{"formula": "antiperovskite Ni3InN", "case": "substitutional Sc on the In site (Sc_In), 1 in every 8 substituted", "xc": "HSE", "N(E) within ~0.4 eV of E_F [states/eV per atom]": 0.210}
{"formula": "(010) Ga6PAs5 surface", "sg": "Cm", "case": "17.9 Å thin film", "xc": "GGA-PBEsol", "VBM depth below vacuum [eV]": 4.93}
{"formula": "La3Ag2Ga4", "sg": "C2/m", "xc": "SOGGA", "N(E) within ~0.2 eV of E_F [states/eV per atom]": 0.653}
{"formula": "(001) KAs surface", "sg": "P212121", "case": "5.8 Å thin film", "xc": "HISS", "electron affinity χ [eV]": 0.90}
{"formula": "Nb4Ru5Ni", "sg": "C2/m", "xc": "r²SCAN", "formation energy [eV/atom]": -0.26}
{"formula": "Na2AgAsS4", "sg": "I-4", "case": "(100) surface, 3.5 Å film", "xc": "HSE", "calculated E_g [eV]": 3.24}
{"formula": "(100) NaLiZnO2 surface", "sg": "C2/m", "case": "5.3 Å thin film", "xc": "HISS", "remark": "doubtful: it includes the strain energy of another functional's geometry", "surface energy γ [J m⁻²]": 0.50}
{"formula": "(010) HgGa2Se2 surface", "sg": "C2/m", "case": "9.3 Å thin film", "xc": "DFT-LDA", "VBM depth below vacuum [eV]": 5.21}
{"formula": "Ti2SiAs3", "sg": "P-4m2", "case": "substitutional Ta on the Ti site (Ta_Ti), 1 in every 8 substituted", "xc": "r²SCAN", "substitution energy [eV]": 0.62}
{"formula": "Sn3Ge3Se2S2Te2", "sg": "Cm", "xc": "GGA-PBEsol", "energy relative to the composition-weighted average of Sn3Ge3Se4Te2 and Sn3Ge3S4Te2 in their Cm forms [meV atom⁻¹]": -0.881}
{"formula": "GeSeTe", "sg": "P21/m", "case": "sheet, 2 layers", "xc": "r²SCAN", "work function [eV]": 4.57}
{"formula": "Ge4Si7C", "sg": "R3", "case": "neutral Si monovacancy (V_Si) (site 2 of 5), simulation box of 24 atoms", "xc": "r²SCAN", "average outward displacement of the defect's nearest neighbors [Å]": -0.580, "displacement d_max of the most displaced host atom [Å]": 2.147}